Simulation summary

GGA-PBEsol predicts that Ag2HSeI (space group P21/m) has a transverse sound velocity v_t of the polycrystalline aggregate of 1.150 km s⁻¹ and a θ_D from elastic constants of 133.9 K.
HSE06 gives MgSc3Mn2 (space group P4/mmm) (remark: doubtful: it relaxed to a cell whose proportions differ from the given one's by over 8%) a transverse sound velocity v_t of the polycrystalline aggregate of 3.439 km s⁻¹ and a θ_D from elastic constants of 406.1 K.
PET-OMat-S (machine-learned potential) gives Cd2HgZnSTe3 (space group Amm2) a transverse sound velocity v_t of the polycrystalline aggregate of 1.574 km s⁻¹ and a θ_D from elastic constants of 165.3 K.
GGA-PBEsol predicts that ZrNbAlC (space group P-3m1) has a transverse sound velocity v_t of the polycrystalline aggregate of 4.297 km s⁻¹ and a θ_D from elastic constants of 565.8 K.
HSE06 gives K₂AuAs (space group No. 63) a transverse sound velocity v_t of the polycrystalline aggregate of 1.452 km s⁻¹ and a θ_D from elastic constants of 155.1 K.
SevenNet-0 (machine-learned potential) gives AlGa₃TiO₈ (space group No. 8) a transverse sound velocity v_t of the polycrystalline aggregate of 3.833 km s⁻¹ and a θ_D from elastic constants of 568.5 K.
HISS predicts that CdGa₂O₄ (space group No. 74) has a transverse sound velocity v_t of the polycrystalline aggregate of 3.481 km s⁻¹ and a θ_D from elastic constants of 519.8 K.
GGA-PBEsol gives Ni₅Cd (space group No. 123) a transverse sound velocity v_t of the polycrystalline aggregate of 2.605 km s⁻¹ and a θ_D from elastic constants of 383.6 K.
GGA-PBEsol gives ordered HfSi₀.₅Ge₀.₅O₄ (space group No. 119) a transverse sound velocity v_t of the polycrystalline aggregate of 3.706 km s⁻¹ and a θ_D from elastic constants of 552.9 K.
HSE06 predicts that ordered CaSn₀.₅Ge₀.₅Se₂ (space group No. 10) has a transverse sound velocity v_t of the polycrystalline aggregate of 2.659 km s⁻¹ and a θ_D from elastic constants of 296.7 K.
MACE-MPA-0 (machine-learned potential) gives ordered NiAl₀.₇₅In₁.₂₅ (space group No. 215) a transverse sound velocity v_t of the polycrystalline aggregate of 2.237 km s⁻¹ and a θ_D from elastic constants of 282.4 K.
GGA-PBEsol predicts that ordered Cs₀.₅Rb₀.₅In₀.₅Ga₀.₅O₂ (space group No. 82) has a transverse sound velocity v_t of the polycrystalline aggregate of 1.912 km s⁻¹ and a θ_D from elastic constants of 242.5 K.
GGA-PBEsol predicts that Sn2S5 (space group C2/m) has a transverse sound velocity v_t of the polycrystalline aggregate of 1.774 km s⁻¹ and a θ_D from elastic constants of 200.5 K.
GGA-PBEsol predicts that LaY₂AlN (space group No. 123) has a transverse sound velocity v_t of the polycrystalline aggregate of 3.324 km s⁻¹ and a θ_D from elastic constants of 387.1 K.
PET-OMAD-S (machine-learned potential) predicts that Ag₂AlBTe₂Se₂ (space group No. 5) has a transverse sound velocity v_t of the polycrystalline aggregate of 1.469 km s⁻¹ and a θ_D from elastic constants of 171.8 K.
GGA-PBEsol predicts that RhAl (space group No. 123) has a transverse sound velocity v_t of the polycrystalline aggregate of 3.492 km s⁻¹ and a θ_D from elastic constants of 491.9 K.
GGA-PBEsol predicts that Cd₄MgHgSe₅Te (space group No. 8) has a transverse sound velocity v_t of the polycrystalline aggregate of 1.565 km s⁻¹ and a θ_D from elastic constants of 171.1 K.
PET-OMat-S+D3(BJ) (machine-learned potential) gives La2Al2SeS3 (space group Cm) a transverse sound velocity v_t of the polycrystalline aggregate of 2.950 km s⁻¹ and a θ_D from elastic constants of 346.6 K.
PET-OMat-S (machine-learned potential) predicts that ordered Zn₀.₇₅Cd₀.₂₅Sb₂ (space group No. 1) has a transverse sound velocity v_t of the polycrystalline aggregate of 1.840 km s⁻¹ and a θ_D from elastic constants of 189.1 K.
SevenNet-l3i5 (machine-learned potential) predicts that SnPb₃Cl₈ (space group No. 8) has a transverse sound velocity v_t of the polycrystalline aggregate of 1.230 km s⁻¹ and a θ_D from elastic constants of 130.8 K.
GGA-PBEsol predicts that In₃Al₃P₂As₄ (space group No. 156) has a transverse sound velocity v_t of the polycrystalline aggregate of 2.741 km s⁻¹ and a θ_D from elastic constants of 313.2 K.
MACE-MPA-0 (machine-learned potential) predicts that NiPd3In8 (space group Pm-3m) has a transverse sound velocity v_t of the polycrystalline aggregate of 1.811 km s⁻¹ and a θ_D from elastic constants of 215.5 K.
GGA-PBEsol gives Cd6S2Te3Se (space group Cm) a transverse sound velocity v_t of the polycrystalline aggregate of 1.626 km s⁻¹ and a θ_D from elastic constants of 175.7 K.
SevenNet-l3i5 (machine-learned potential) gives Ca₄AsPF₂ (space group No. 25) a transverse sound velocity v_t of the polycrystalline aggregate of 3.170 km s⁻¹ and a θ_D from elastic constants of 371.4 K.
GGA-PBEsol gives Ag2Ga2S3Te (space group C2) a transverse sound velocity v_t of the polycrystalline aggregate of 1.913 km s⁻¹ and a θ_D from elastic constants of 225.9 K.
GGA-PBEsol gives Rb₂PbI₄ (space group No. 12) a transverse sound velocity v_t of the polycrystalline aggregate of 1.143 km s⁻¹ and a θ_D from elastic constants of 107.6 K.
r²SCAN predicts that LaHTeS (space group Pm) has a transverse sound velocity v_t of the polycrystalline aggregate of 1.633 km s⁻¹ and a θ_D from elastic constants of 182.4 K.
r²SCAN predicts that ordered SnS₀.₅Se₀.₂₅Te₀.₂₅ (space group No. 8) has a transverse sound velocity v_t of the polycrystalline aggregate of 1.664 km s⁻¹ and a θ_D from elastic constants of 180.9 K.
PET-MAD-S 1.6 (machine-learned potential) gives ordered Hf₂.₅Zr₀.₅Rh₂Cu (space group No. 139) a transverse sound velocity v_t of the polycrystalline aggregate of 1.544 km s⁻¹ and a θ_D from elastic constants of 201.7 K.
MACE-MPA-0 (machine-learned potential) gives ordered ZnS₀.₆Te₀.₂Se₀.₂ (space group No. 1) a transverse sound velocity v_t of the polycrystalline aggregate of 2.458 km s⁻¹ and a θ_D from elastic constants of 289.1 K.
GGA-PBEsol gives B₂NP (space group No. 31) a transverse sound velocity v_t of the polycrystalline aggregate of 7.965 km s⁻¹ and a θ_D from elastic constants of 1274 K.
r²SCAN gives LiSc₂O₃H (space group No. 71) a transverse sound velocity v_t of the polycrystalline aggregate of 5.275 km s⁻¹ and a θ_D from elastic constants of 846.8 K.